Simulation summary

* TiVO4 in I-4m2, +2% biaxial strain in the (110) plane: SevenNet-l3i5 (machine-learned potential) cell volume per atom 11.8 A^3/atom